Simulation summary

CO2 (C2, no. 5) by DFT (PBEsol) (remark: doubtful) → hole mass (harmonic mean over directions) 3.402 m_e
HfSnO4 (Cmmm), -0.8% biaxial strain in the (100) plane by DFT (LDA) (remark: doubtful) → hole mass (harmonic mean over directions) 1.604 m_e
Pb2ZrHfO6 (Cm, no. 8) by mBJ (remark: doubtful) → hole mass (harmonic mean over directions) 0.959 m_e
InNbC2 (P63mc), -4.5% biaxial strain in the (0001) plane by GLLB-SC → hole mass (harmonic mean over directions) 1.250 m_e